crystal; symmetry; case; method; result
ZnTaSbO6; P42/mnm; random alloy; r2SCAN meta-GGA; heat of formation -2.19 eV/atom
InLiMg2Se4; Pmn2_1; Mn replacing Mg (Mn_Mg); r2SCAN+rVV10 with HSE06 band edges; emission FWHM at 300 K for electron capture in charge state +1 0.33 eV
(001)-oriented O6SrTi2Zn surface; C2/c; top layer half a layer of O, then half a layer of O, Ti, O, SrZn, O, Ti, 2 O, 2 O and Ti; r2SCAN meta-GGA; specific surface energy 0.84 J/m2
Zr5Ge4; P41212; (110) surface, ending in half a plane of Zr over 2 Ge; r2SCAN meta-GGA; workfunction 3.45 eV